Computed values

Formula  System  Theory  Remark  Result
chlorinated monoclinic HfO2(-111), with 2.3 terminal Cl and 6.9 bridging Cl per nm²  one impact of a neutral 25 eV Ar atom, incident along the normal, aimed at a point 0.1 Å from the highest Hf atom, on a line that passes 0.10 Å from Hf at the top and 1.27 Å from O 1.5 Å below the top, slab at 0 K, at the moment of the greatest force on the projectile  r²SCAN molecular dynamics  the total energy wasn't well conserved; one trajectory, not a mean  projectile kinetic energy 1.41 eV
Cl-dosed clean Cu(111), 9.1 Cl atoms/nm²  one impact of a neutral 25 eV Ar atom, incident along the surface normal, impact point 0.1 Å from the centre of the widest gap among the topmost atoms, path 0.09 Å from Cu at 0.5 Å below the top and 1.39 Å from Cu at 2.5 Å below the top, substrate at 0 K, snapshot at maximum force on the projectile  r²SCAN molecular dynamics  the total energy wasn't well conserved; one trajectory, not a mean  projectile kinetic energy 1.88 eV
uncovered TiN(100) substrate  one impact of a neutral 25 eV Ar atom, normal incidence, on a line 1.08 Å from N at the top and 1.12 Å from Ti 0.2 Å below the top, slab at 0 K, depth measured down from the highest host atom, negative above it  r²SCAN molecular dynamics  one trajectory, not a mean  projectile kinetic energy at 38.5 fs 1.77 eV; projectile kinetic energy at 65.5 fs 1.43 eV; projectile kinetic energy at 88 fs 2.22 eV; projectile kinetic energy at 107.6 fs 2.62 eV; projectile kinetic energy at 140.7 fs 3.04 eV; projectile kinetic energy at 158.7 fs 3.09 eV
GaN(0001) with 0.75 ML Cl (three per four top-layer Ga atoms)  one impact of a neutral 15 eV Ar atom, incidence along the surface normal, impact parameter 1.42 Å with respect to Cl at height 1.8 Å and 0.16 Å with respect to Ga at depth 0.1 Å, surface temperature 0 K, depth counted downward from the top host atom  r²SCAN molecular dynamics  one trajectory, not a mean  projectile kinetic energy at 46.4 fs 4.80 eV; projectile kinetic energy at 63.1 fs 1.79 eV; projectile kinetic energy at 127.7 fs 1.71 eV; projectile kinetic energy at 150.1 fs 1.92 eV; projectile kinetic energy at 169.8 fs 2.06 eV; projectile kinetic energy at 209.1 fs 2.31 eV
restructured a-Si₃N₄ with NH₂ and NH  one impact of a neutral 5 eV Cl atom, normal impact, aimed 0.1 Å from the top Si atom, perpendicular distances of the path 0.60 Å to H 0.7 Å above the top and 0.66 Å to N level with the top, slab temperature 0 K, depth zero at the host's highest atom, positive into the slab, negative above  r²SCAN molecular dynamics  the total energy wasn't well conserved; one trajectory, not a mean; a learned potential made the glass  projectile kinetic energy at 99.2 fs 0.35 eV; projectile kinetic energy at 115.4 fs 0.27 eV; projectile kinetic energy at 156.1 fs 0.24 eV; projectile kinetic energy at 196.1 fs 0.32 eV; projectile kinetic energy at 236.7 fs 0.20 eV; projectile kinetic energy at 277.3 fs 0.17 eV
a-SiO₂ with surface Si–CH₃ groups (4.1 nm⁻²)  one impact of a neutral 35 eV Ar atom, θ_i = 0°, impact parameters 0.98 Å to H (1.2 Å above the top) and 1.54 Å to H (1.4 Å above the top), T = 0 K, depth zero at the host's topmost atom and positive inward  r²SCAN molecular dynamics  the total energy wasn't well conserved; one trajectory, not a mean; a learned potential made the glass  projectile kinetic energy at 1 fs 35.00 eV; projectile kinetic energy at 6 fs 34.75 eV; projectile kinetic energy at 11 fs 33.24 eV; projectile kinetic energy at 16.1 fs 29.08 eV; projectile kinetic energy at 22.5 fs 22.93 eV; projectile kinetic energy at 29 fs 17.97 eV
initially bare Si(100), with buckled dimers (p(2×2)), after adding 13.5 F per nm²  one impact of a neutral 35 eV Ar atom, incident along the normal, on a line that passes 0.72 Å from F 1.0 Å above the top and 1.81 Å from Si 0.2 Å below the top, slab at 0 K, depths below the host's highest atom, negative above it  r²SCAN molecular dynamics  one trajectory, not a mean  projectile kinetic energy at 32.2 fs 11.15 eV; projectile kinetic energy at 42.5 fs 5.95 eV; projectile kinetic energy at 77.8 fs 2.19 eV; projectile kinetic energy at 129.4 fs 0.62 eV; projectile kinetic energy at 198.4 fs 0.85 eV; projectile kinetic energy at 258.4 fs 1.01 eV
uncovered MgO(100) substrate  one impact of a neutral 25 eV H atom, perpendicular impact aimed 1.09 Å off a top O and 1.11 Å off a top Mg, slab held at 0 K, depths counted downward from the highest host atom, negative above it  r²SCAN molecular dynamics  one trajectory, not a mean  projectile kinetic energy at 34.1 fs 20.25 eV
clean (0001)-oriented ruthenium surface  one impact of a neutral 35 eV Ar atom, launched straight down at a 0 K slab, toward a spot 0.1 Å from the highest Ru atom, on a line 0.10 Å from a top Ru and 1.48 Å from another Ru 2.0 Å below the top, depths counted down from the highest host atom, negative values lying above it  r²SCAN molecular dynamics  one trajectory, not a mean  projectile kinetic energy at 1 fs 35.03 eV; projectile kinetic energy at 6 fs 34.99 eV; projectile kinetic energy at 11 fs 34.88 eV; projectile kinetic energy at 16 fs 33.83 eV; projectile kinetic energy at 21.4 fs 20.36 eV; projectile kinetic energy at 25.1 fs 1.35 eV
monolayer of WSe2  one impact of a neutral 5 eV H atom, incident along the normal, on a line that passes 0.51 Å from Se at the top and 1.48 Å from W 1.7 Å below the top, slab at 0 K, depths below the host's highest atom, negative above it  r²SCAN molecular dynamics  one trajectory, not a mean  projectile kinetic energy at 0.3 fs 5.04 eV; projectile kinetic energy at 2.3 fs 5.07 eV; projectile kinetic energy at 4.3 fs 5.06 eV; projectile kinetic energy at 6.4 fs 4.39 eV; projectile kinetic energy at 7.8 fs 1.39 eV; projectile kinetic energy at 9.3 fs 3.95 eV